Compound; Space group; System; Method; Remark; Result
amorphous In-Ga-Zn-O (In:Ga:Zn = 2:1:1); -; "Ga atom (bonded to 4 O; 2.83 Å from the defect) at interstitial H (charge -1; as H on metal; nearest metals Ga at 1.7 Å, Ga at 1.7 Å, Ga at 2.8 Å, Ga at 3.1 Å and Zn at 3.3 Å)"; LAK on r2SCAN geometries; "such values missed their lab check; a learned potential made the glass; usually not the lowest form at this charge"; quadrupole coupling C_Q of ⁷¹Ga 17.0 MHz
single C-for-Ti substitution 4.2 Å under the Al-terminated (110) face of γ-phase TiAl; -; C ends up off the lattice site after optimization, indexed with 4 atoms per unit cell; rev-vdW-DF2; -; "height of C above the clean surface's top atoms -5.40 Å; displacement of C from the lattice site 1.80 Å; distance from C to the nearest Ti 2.01 Å; distance from C to the nearest Al 2.02 Å; Bader charge of C -2.24 e; largest displacement of a host atom 0.09 Å"
uncovered Co(0001) compared with a SiOCH surrogate, methylated amorphous SiO₂ carrying 2.8 Si-bound CH₃ and 1.4 OH per nm²; -; "initial uptake of bis(ethylcyclopentadienyl)ruthenium after the inhibitor butanal (100 Pa; a full layer wherever it stays), partial pressure of the precursor: 10 Pa"; transition-state theory on r2SCAN+rVV10 (no better than guessing on published processes); "this method missed its lab check on sticking probabilities; first steps on ideal surfaces, not a film's selectivity; one patch of a glass that a learned potential made; the limits are for a further step that takes 1 s or no time; the slab may have a lower form; this approach missed its lab check on selectivity; uptake on Co(0001) is rough; uptake on SiOCH may be too high"; "lower limit of log10 of the uptake rate on Co(0001) over that on SiOCH (150 °C) -31.8; upper limit of log10 of the uptake rate on Co(0001) over that on SiOCH (150 °C) -27.8"
one Fe atom on a free-standing pristine ZrS₂ monolayer with the octahedral 1T structure; -; at the site where it adsorbs; r2SCAN+rVV10; -; "Bader charge of Fe 0.64 e; Hirshfeld moment of Fe 2.65 μB; net spin moment 2 μB; shortest Fe-S distance 2.22 Å; shortest Fe-Zr distance 2.88 Å"
ZrO₂ (polar orthorhombic, Pca2_1) co-doped with La on 6.25% and Ge on 3.12% of cation sites, with charge-compensating vacancies on 1.56% of the O sublattice; -; zero stress, one Zr₂₉La₂GeO₆₃ special quasirandom structure (SQS); DFT (PBEsol); not checked against measurements; mean optical permittivity 5.42
wurtzite GaN; P63mc; N on Ga's site, net spin 0 μB at charge 0 and 1 μB at charge -1, in a metastable form at charge 0; HSE06 hybrid DFT; -; "mass-weighted displacement ΔQ between the charge states (0/-1) 2.90 amu^½ Å; largest displacement of an atom between the charge states (0/-1) 0.45 Å"
Rh(CH2CHCH2)(CO)2 adsorbed on Rh(111); -; -; RPBE//rev-vdW-DF2; the same calculation in rev-vdW-DF2 missed its lab check; "adsorption energy (negative if bound) -1.63 eV; formation energy (against Rh(s), CH4(g), H2O(g) and H2(g)) 6.09 eV"
the aqueous cleavage of the Si-H bond of SiH(GeH3)F-H (a cluster model of SiGe) by HF; -; 3 further explicit waters, etchant at 1 mol/L, associative path; DLPNO-CCSD(T)/CBS//B3LYP-D4 plus ωB97M-V/SMD solvation; this method missed its lab check; "Gibbs energy barrier at 25 °C (largest rise from the reactants or any minimum reached first) 71.6 kJ/mol; log10 of the Eyring rate per bond in s⁻¹ (25 °C, 1 mol/L of etchant) 0.2"
Ca2MgPt2; Immm; (111) top surface, current in that plane and perpendicular to [1-10], single crystal with fully diffuse surfaces; r2SCAN + a Boltzmann size-effect model; "not checked against measurements; its bulk resistivity comes from a calculation that missed its lab check"; "square-wire resistivity at 295 K (5 nm wide) 48.9 μΩ cm; square-wire resistivity at 295 K (10 nm wide) 30.1 μΩ cm; square-wire resistivity at 295 K (20 nm wide) 20.6 μΩ cm"
LaF3(0001); -; ligand transfer F* + Hhfac → hfac* + HF, which hands hfac to a top La atom (originally bonded to 9 F), 1.33 nm² cell; rev-vdW-DF2//r2SCAN+rVV10; "not checked against measurements; includes a rearrangement after desorption"; desorption energy of the gaseous product -0.06 eV
pair of neutral Sc and Y atoms in vacuum; -; lowest electronic state found, head-on collision, vs. center-of-mass energy; scalar-relativistic LDA; not checked against measurements; "distance of closest approach (at 1000 eV) 0.564 Å; distance of closest approach (at 3000 eV) 0.3873 Å"
Ru(acac)3* → Ru(acac)2* + acac* on H-precovered Ru(0001) (5.0 H/nm²); -; 1.59 nm² cell, acac: acetylacetonate; harmonic transition-state theory on rev-vdW-DF2; "this method missed its lab check on clean surfaces' barriers; the search may have missed a lower arrangement of the layer; any barrier to entering the layer is left out; DFT didn't follow the whole path; may be too fast, as any rise to the separated fragments isn't counted"; log10 of the reaction probability per collision from the gas (300 °C, if the layer doesn't block it) 0.0